| Compound | System | Functional | Remark | Segregation energy from a substitutional site in bulk TiSi2 (negative if bound) [eV] |
|---|---|---|---|---|
| As substituting for Si at the coincidence interface of C54 TiSi2(001) with N-terminated wurtzite AlN(000-1) | replacing Si 2.8 Å from the interface plane, one solute atom every 0.79 nm², surface cells coinciding 4:9, rotation angle 0.1°, AlN strained 2.5%/1.9%, a-shortest, c-longest axis setting | r2SCAN | not checked against measurements; an idealized interface, with no sites tried inside the AlN | -0.12 |
| W substituting for Si at the coincidence interface of C54 TiSi2(001) with Ru(0001) | substituting on the most open Si site, one solute atom per 0.79 nm², matched at 1:3 surface cells, rotated by 29.9°, Ru strained by 2% and 1.4%, with a the shortest axis and c the longest | r2SCAN | not checked against measurements; an idealized interface, with no sites tried inside the Ru | -0.17 |
| C54 TiSi2 with Mn substituted on Ti sites at the (101) twin boundary | substituting on the most open Ti site, one solute atom per 0.80 nm², with a the shortest axis and c the longest | r2SCAN | not checked against measurements | 0.05 |